Simulation summary

HSE06 on r2SCAN geometries predicts that Zn-doped Ge (Fd-3m, 6.8×10²⁰ cm⁻³, 1.56 at.% substitutional Zn) (periodic charge-neutral doping, pristine r2SCAN lattice constants, SOC not included, using the L-valley conduction band edge) (remark: not checked against measurements) has a valence-band shift ΔEv relative to the undoped crystal, aligned at the host cores of 0.244 eV, a Bloch spectral weight of the VB edge of 90 %, a Zn character of the VBM of 3.6 %, a change in CBM energy due to doping, with the host atom cores as reference of 0.083 eV, an unfolded spectral weight of the conduction band minimum of 95 % and a proportion of the CBM wavefunction residing on Zn of 0.5 %.